Computed values

At the r²SCAN+rVV10 level, a freestanding HfO₂ membrane with (011) faces and 4 cation layers, derived from the polar oIII polymorph (Pca2_1) (polar axis c, with 3 H2O taken up on each face and 1 × (H⁺ taken off on the positive face and H⁺ added on the negative face) per 37 Å² cell) (remark: not checked against measurements) shows a film-center polar displacement along the bulk polar direction divided by the bulk polar displacement of 105 %, a magnitude of the in-plane cation–anion polar displacement at the film center of 0.208 Å and a polar displacement Δz (cation minus anion) in the central layers of the slab, toward the positive surface of 0.219 Å.
According to PBEsol ΔSCF on r²SCAN+rVV10 geometries, an In atom (in C6H20InN3; bonded to 3 N, and to 2 O of the surface) of reacted In(NMe2)3 (turned into C6H20InN3 (with H2 from the slab, on O)) on silanol-terminated SiO₂ (α-cristobalite, (101) face) with 4.9 single ≡Si–OH sites per nm² (coverage 0.61 per nm²) (remark: its lab check passed, but had no case like this; its calibration, in a metal, may not carry over; other products may be lower) has an In 3d5/2 binding energy (referenced to the vacuum level of the adsorbate-free surface, calibrated to one measured line) of 450.56 eV.
At the ωB97M-V//ωB97X-D3(BJ) level, the gas-phase proton-transfer reaction SiCl₄ + HCOOH → SiCl₃OCHO + HCl (remark: this method missed its lab check on activation energies) shows an enthalpy of activation at 298 K (singlet pathway, from separated reactants) of 74.0 kJ mol⁻¹.
At the r²SCAN+rVV10 level, (Y,Ga):ZrO₂, tetragonal P42/nmc, 6.25% Y plus 6.25% Ga cation-site substitution with compensating vacancies on 3.12% of O sites (stress-free, one quasi-random Zr28Y2Ga2O62 cell) shows an O effective coordination number of 3.3 and a mean O bond length of 2.143 Å.
At the scalar-relativistic Hartree-Fock level, an isolated pair of neutral Ni and Tl atoms (lowest electronic state found, relative to the separate atoms) (remark: not checked against measurements) shows an interaction energy at a separation of 0.8 Å of 482.9 eV and an interaction energy at a separation of 0.9 Å of 298.8 eV.
At the LAK on r²SCAN geometries level, a Ga atom (neighbours O at 1.86, 1.95, 2.00, 2.05, 2.08 and 2.10 Å; nearest metal Zn at 2.82 Å; 4.76 Å from the defect) at an O vacancy (charge +1; the missing O was bonded to 1 In and 2 Ga; nearest metals Ga at 1.8 Å, Ga at 2.0 Å, In at 3.1 Å, Ga at 3.2 Å and Zn at 3.3 Å) in amorphous mixed oxide of indium, gallium and zinc in the atomic proportions 1:4:1 (remark: not checked against measurements; a learned potential made the glass; the isotropic part lacks core polarization; this form is never the stable one in HSE06) shows an a_iso for ⁶⁹Ga of 80.4 MHz, a gallium-69 principal hyperfine value of least magnitude of 77.9 MHz, a principal ⁶⁹Ga hyperfine coupling constant of intermediate magnitude of 77.9 MHz and a principal ⁶⁹Ga hyperfine coupling constant of largest magnitude of 85.3 MHz.
According to PBEsol, a 4-atom Ta cluster on bare TiN(111), ending in Ti (lowest form found, unreacted with the surface) (remark: the same calculation in r2SCAN+rVV10 missed its lab check; includes a change of the slab's own moment; the slab's magnetism may be an artefact) has a per-atom dissociation energy of the supported cluster into isolated adatoms of 1.20 eV, an energy to remove one atom from the cluster as an isolated adatom of 1.63 eV, a ΔE per atom relative to bulk metal of 1.11 eV, a binding energy per atom relative to free atoms (positive = bound) of 7.83 eV and a fragmentation energy into adsorbed clusters of 2 and 2 atoms of 1.44 eV.
At the ωB97M-V//ωB97X-D3(BJ) level, the gas-phase dissociation AlMe(hfac)⁻ → Al(hfac) + CH3⁻ (hfac: hexafluoroacetylacetonato) (remark: not checked against measurements; a ground state's spin is unsure) shows a dissociation energy D_0 of 4.37 eV.
According to HSE06 + transition-state theory with a kT/h prefactor, an N dangling bond (backed by two Si) near the interface of Si2N2O on Si(001) (0.9 Å into the amorphous Si2N2O from interface 1, total charge 0, reaction: N-H → bare N + H in a nearby bond) (remark: one path at one site in one model; the atom ends bonded to another, not bare; the bonds that change differ from those named; not checked against measurements) has a log10 of the reverse-reaction rate per second with zero-point vibrational energy correction, 125 °C of -12.3 and a log10 of the reverse-reaction rate per second with zero-point vibrational energy correction, 400 °C of -1.8.
According to ωB97M-V//r²SCAN+rVV10, AlCl₃ adsorbed at the bare (001) face of monoclinic ZrO₂ (coverage 0.93 per nm², intact) (remark: not checked against measurements; counts from the monomer, though the vapour can be largely dimers; the surface is metastable, as it has a lower form; at best metastable, as a reacted form is lower in r2SCAN+rVV10) has an adsorbate binding energy E_b (more negative = stronger binding) of -3.79 eV.
At the HSE06 on r²SCAN geometries level, an O atom (bonded to 1 In and 2 Ga; 2.72 Å from the defect) at interstitial H (charge +1; as a hydroxyl; nearest metals In at 2.7 Å, In at 2.7 Å, Ga at 2.9 Å, In at 3.6 Å and Ga at 4.0 Å) in amorphous InGaZnO4 of low density (5.53 g/cm³) (remark: such values missed their lab check; a learned potential made the glass) shows a ¹⁷O quadrupolar coupling constant C_Q of -5.20 MHz.
At the r²SCAN level, P trapped at a vacancy of Si in TiSi2 in Fddd (remark: not checked against measurements; a lower, broken-up form of the interstitial isn't counted) shows a log10 of the vacancy concentration per host atom required to trap 50% of the P at 100 °C of -69.4, a log10 of the vacancy concentration per host atom required to trap 50% of the P at 400 °C of -38.3 and a log10 of the vacancy concentration per host atom required to trap 50% of the P at 800 °C of -23.8.
At the a mean-field microkinetic model on r²SCAN+rVV10//rev-vdW-DF2 (worse than guessing on published processes) level, thermal ALD of Rh on Rh(111) from Rh(acac)(cod), then O3 (doses: 10 Pa for 2 s then 100 Pa for 10 s, with 5 s purges, acac: acetylacetonate, cod: 1,5-cyclooctadiene) (remark: this model missed its lab check; depends on steps whose barriers are unknown; the model has no sink for the precursor's carbon, so any that stays limits growth; the slab's lower magnetic state isn't used; no growth of Rh, with solid RhO2 favoured; that may be false, as this functional puts deposition too far uphill) shows a net per-cycle Rh growth at 100 °C of 0.00 atoms/nm².
According to rev-vdW-DF2, Cu(CF3C(O)CC(CF3)O)(hfac) adsorbed on Cu(111) (hfac: hexafluoroacetylacetonate) (remark: this method missed its lab check) has a formation energy (reference states: Cu(s), H₂O(g), CH₄(g), HF(g), H₂(g)) of 19.46 eV.
According to HSE06 on r²SCAN geometries, an O atom (bonded to 2 In, 1 Ga and 1 Zn at 1.78 to 2.31 Å) in amorphous mixed oxide of indium, gallium and zinc in the atomic proportions 1:1:2 (defect-free, quenched sample 6) (remark: such values missed their lab check; a learned potential made the glass) has a ¹⁷O quadrupolar coupling constant C_Q of -3.53 MHz.
At the DD-r²SCAN level, the Ir interstitial in silicon (Si) (net spin 1 μB at charge 0 and 0 μB at charge -1) shows an ε(0/−) − E_v of 0.61 eV and an E_c − ε(0/−) of 0.54 eV.
According to RPBE//rev-vdW-DF2, the reaction CH3CH* → CH3C* + H* on Si-terminated NbSi2(10-12) (remark: not checked against measurements) has a reaction energy with each species adsorbed separately of -0.12 eV.
At the ωB97M-V//ωB97X-D3(BJ) level, gas-phase dissociative electron capture by [InI₃]2 to give InI₃ and the InI₃⁻ anion (remark: not checked against measurements) shows a 0 K thermochemical threshold energy of -1.42 eV.
At the DD-PBE0 on HSE06 geometries level, B on Al's site next to a vacancy of Al in wurtzite AlN in P63mc (charge -2, spin 1/2, about C1 symmetry, nucleus: Al with 4 N at 1.88 to 1.90 Å, 4.65 Å from the atom with the most spin) shows a ²⁷Al quadrupolar coupling constant of 2.15 MHz and a spin density integrated over the atom's Voronoi cell of 0.003 electrons.
At the HSE06 level, a Re dopant on a La site in hexagonal lanthana shows a luminescence band width at 300 K for capture of an electron by the defect with charge +3 of 0.81 eV.
According to HSE06 on r²SCAN geometries, InGaZnO4 (R3m) with Ca on 11.1% of the Zn sites (1.4×10²¹ cm⁻³) (crystal with Ga and Zn in separate layers, periodic array of neutral dopants, at the undoped r2SCAN lattice, no spin-orbit coupling) (remark: not checked against measurements) has a number of free charge carriers in the host bands per impurity atom of 0.00, a calculated undoped host band gap of 2.995 eV and a calculated energy gap between the highest occupied and lowest unoccupied bands of the doped cell on the k-point mesh of 3.145 eV.
According to r²SCAN, rock salt AlN with Zn on 8.33% of the cation sites and Zr on 8.33% of the cation sites (stress-free, one quasi-random Al40Zn4Zr4N48 cell) (remark: the same calculation in HSE06 missed its lab check) has a calculated band-gap energy (counting any defect levels) of 2.3 eV.
At the r²SCAN level, N on C's site next to interstitial N in 4H-SiC in P63mc (4H polytype, charge 0, Cs symmetry, local vibrational mode: the 3rd highest of 5) shows a KE(N)/KE(mode) for one of the defect's two N atoms of 0.74, a mode KE fraction on one Si at 1.71 Å from defect N (higher of 2 values) of 0.10, a fraction of the mode's kinetic energy on a Si atom 1.71 Å from the defect's N atom (smaller fraction of 2 such atoms) of 0.10 and an angle between the c axis and the displacement of one of the two N atoms in the defect of 90 deg.
At the HSE06 level, wurtzite Al₀.₇₅Sc₀.₂₅N doped with Be on 12.5% of cation sites and charge-compensated by vacancies on 4.17% of the N sites (stress-free, one quasi-random Al30Sc12Be6N46 cell, single domain) (remark: not checked against measurements) shows a stiffness tensor element c11 of 288 GPa, a stiffness tensor element c12 of 128 GPa, a stiffness tensor element c13 of 99 GPa, a stiffness tensor element c33 of 121 GPa and a stiffness tensor element c44 of 95 GPa.